{"formula": "tetragonal KAgO", "sg": "No. 129", "xc": "HSE06", "calculated band gap [eV]": 1.21}
{"formula": "monoclinic HgZn3S2Se2", "sg": "No. 6", "case": "under uniaxial strain of +1% in the [100] direction", "xc": "HSE06", "calculated band gap [eV]": 1.78}